Calculated properties

Ru-site P in amorphous Ru$_{50}$Ti$_{50}$, mean over sites; RPBE on r2SCAN geometries (remark: not checked against measurements; a learned potential made the glass; sites were chosen for an easy hop of the host's atom); binding energy to a neighbouring Ru vacancy (positive if they attract) 0.07 eV; barrier to hop into a neighbouring Ru vacancy 0.42 eV
amorphous Ru$_{37}$Ta$_{37}$N$_{26}$ with one Ru atom replaced by V, mean over sites; RPBE on r2SCAN geometries (remark: not checked against measurements; a learned potential made the glass; only 1 site gave a value; sites were chosen for an easy hop of the host's atom); binding energy to a neighbouring Ru vacancy (positive if they attract) 0.46 eV; activation energy of the vacancy hop relative to Ru's own (barrier difference less binding) -0.96 eV
Ru-site W in amorphous Ru$_{46}$W$_{28}$N$_{26}$, mean over sites; RPBE on r2SCAN geometries (remark: not checked against measurements; a learned potential made the glass; only 1 site gave a value; sites were chosen for an easy hop of the host's atom); binding energy to a neighbouring Ru vacancy (positive if they attract) 0.05 eV; activation energy of the vacancy hop relative to Ru's own (barrier difference less binding) -0.56 eV
Ru-site La in amorphous Ru$_{46}$W$_{28}$N$_{26}$, mean over sites; r2SCAN (remark: not checked against measurements; a learned potential made the glass; some hops differ from the host atom's; only 1 site gave a value; sites were chosen for an easy hop of the host's atom); binding energy to a neighbouring Ru vacancy (positive if they attract) 2.45 eV
Ru-site La in amorphous Ru$_{70}$Ta$_{30}$, mean over sites; RPBE on r2SCAN geometries (remark: not checked against measurements; a learned potential made the glass; some hops differ from the host atom's; only 1 site gave a value; sites were chosen for an easy hop of the host's atom); binding energy to a neighbouring Ru vacancy (positive if they attract) 2.36 eV